DFT results

Compound, Space group, System, measured, Method, Remark, Result
"calcium- and zirconium-codoped wurtzite AlN, with 8.33% and 8.33% of cation sites occupied, respectively", -, "(0001) film at -1% biaxial strain, one quasi-random Al40Ca4Zr4N48 cell", -, r²SCAN+rVV10, not checked against measurements, lattice constant a 3.174 Å; unit-cell edge c 5.088 Å
W2N (ditungsten nitride), #141, -, -, RPBE, the lattice has imaginary phonons at 295 K in one or more functionals, a 4.3128 Å; unit-cell edge length c 7.9902 Å
layered hexagonal polymorph of GaN (kept unbuckled) with scandium on 50% of all metal sites (those of one basal plane filled before the adjacent plane is started), -, "stress-free, Ga24Sc24N48 cell", -, r²SCAN+rVV10, -, lattice constant a 3.579 Å; unit-cell edge c 4.362 Å
rock-salt lutetium monotelluride, #225, -, "a = 5.953 Å (NaCl type, 298 K)", r²SCAN, "without dispersion, so weakly bound layers or chains may lie too far apart; the lattice has imaginary phonons at 295 K in one or more functionals", a 6.020 Å
wurtzite AlN doped with 37.5% Sc on the cation sites, -, "stress-free, one quasi-random Al30Sc18N48 cell", -, DFT-LDA, -, lattice constant a 3.268 Å; unit-cell edge c 4.907 Å
"calcium- and hafnium-codoped wurtzite GaN, with 16.7% and 16.7% of cation sites occupied, respectively", -, "stress-free, one quasi-random Ga32Ca8Hf8N48 cell", -, GGA-PBEsol, not checked against measurements, lattice constant a 3.349 Å; unit-cell edge c 5.290 Å
Mo (molybdenum), #229, under a constant hydrostatic pressure of 4 GPa, Mo (Im-3m) at ambient pressure: a = 3.15 Å, RPBE, -, a 3.159 Å
"layered hexagonal AlN alloyed with Mg and V (4.17% and 2.08% of the cation sublattice, respectively), flat layers imposed", -, "stress-free, one quasi-random Al45Mg2VN48 cell", -, r²SCAN, not checked against measurements, lattice constant a 3.303 Å; unit-cell edge c 4.152 Å
zinc blende GaN with Be on 2.08% of the cation sites and O on 2.08% of the anion sites, -, "stress-free, one quasi-random Ga47BeN47O cell", -, r²SCAN+rVV10, not checked against measurements, lattice constant a 4.480 Å
"ZrO2:(Al,F) in the polar Pca2₁ phase, 6.25% cation-site Al and 3.12% anion-site F", -, "stress-free, one quasi-random Zr30Al2O62F2 cell", -, r²SCAN+rVV10, not checked against measurements, lattice constant a 5.278 Å; b-axis lattice constant 5.042 Å; unit-cell edge c 5.072 Å
wurtzite Al0.67Sc0.33N doped with 16.7% In on the cation sites, -, "stress-free, one quasi-random Al24Sc16In8N48 cell", -, r²SCAN+rVV10, not checked against measurements, lattice constant a 3.327 Å; unit-cell edge c 5.137 Å
Pca2₁ Hf0.5Zr0.5O2 with 6.25% Te on the cation sites, -, "stress-free, one quasi-random Hf15Zr15Te2O64 cell", -, HSE, not checked against measurements, lattice constant a 5.281 Å; b-axis lattice constant 5.063 Å; unit-cell edge c 5.084 Å
polar orthorhombic (Pca21) Hf0.5Zr0.5O2 with Ga on 6.25% of the cation sites and compensating vacancies on 1.56% of the O sites, -, "(001) film at +2% biaxial strain, one quasi-random Hf15Zr15Ga2O63 cell", -, DFT-LDA, not checked against measurements, lattice constant a 5.289 Å; b-axis lattice constant 5.085 Å; unit-cell edge c 4.950 Å
"Al0.75Sc0.25N:Y (16.7 cat%), layered hexagonal structure with the layers fixed flat", -, "clamped to the wurtzite phase's (0001) plane at 0% biaxial strain, one quasi-random Al28Sc12Y8N48 cell", -, GGA-PBEsol, not checked against measurements, lattice constant a 3.358 Å; unit-cell edge c 4.607 Å
"Sc:GaN (layered hexagonal, held planar, 33.3 cat.% Sc, full dopant columns along [0001])", -, "stress-free, Ga32Sc16N48 cell", -, GGA-PBEsol, -, lattice constant a 3.454 Å; unit-cell edge c 4.532 Å
wurtzite AlN doped with 50% Sc on the cation sites, -, "stress-free, one quasi-random Al24Sc24N48 cell", -, r²SCAN+rVV10, -, lattice constant a 3.385 Å; unit-cell edge c 4.816 Å